Simulation summary

Zr2Ti2GeSi [P4mm], +2% biaxial strain in the (001) plane, other dimensions held by PBEsol → calculated band-gap energy 0.0 eV
Ra3BaO4 [Cmmm], on the lattice of Ra3SrO4 by HISS+SOC → calculated band-gap energy 3.1 eV
HfV3P2 [I4mm] by HISS → calculated band-gap energy 0.0 eV
Na4AuCl3 [Pm-3m] by HSE06 → calculated band-gap energy 4.2 eV
Fe2Pt2Al [C2/m] by vdW-DF-C09 → calculated band-gap energy 0.0 eV
Hf3AuCu2 [P4/mmm] by WC → calculated band-gap energy 0.0 eV
Rb2SeBr4 [I4/mmm], +2% biaxial strain in the (110) plane, other dimensions held by evGW0@r2SCAN → calculated band-gap energy 4.5 eV
LuTaS4 [C2/c], +0.5% uniaxial strain along [001] by HSE12+SOC → calculated band-gap energy 1.4 eV